First-principles data

formula  symmetry  system  method  remark  energy of formation [eV per atom]
ZrTa2WC4  C2/m  -  TPSS  doubtful: it includes the strain energy of another functional's geometry  -0.59
Ni6In2C  Fm-3m  -  LDA  doubtful: it includes the strain energy of another functional's geometry  -0.18
Ga2S2Se  I4_1md  -  r2SCAN-L  -  -0.75
Sb4S3Te3  P2/m  2D form, 1-layer  rMS-RPBEl  doubtful: it includes the strain energy of another functional's geometry  -0.09
HgTl2PbBr4  C2/m  -  MS2  doubtful: it includes the strain energy of another functional's geometry  -0.76
Ba2AuP  Fm-3m  -  PBEsol  -  -0.89
LaPdCuSn2  P4/nmm  -  rev-vdW-DF2  doubtful: it includes the strain energy of another functional's geometry  -0.55
Sr2Cu3S5  Immm  -  MACE-MPA-0 (machine-learned potential)  -  -0.88
BaRh4Sn6  I-42m  -  PBEsol  -  -0.59
Ti3Ru  Cmcm  -  r2SCAN+rVV10+SOC  doubtful: it includes the strain energy of another functional's geometry  -0.39
CaIrAlGa5  P4mm  -  SevenNet-0 (machine-learned potential)  -  -0.38
Ag2HgGeS3Te  Cm  -  WC  doubtful: it includes the strain energy of another functional's geometry  -0.15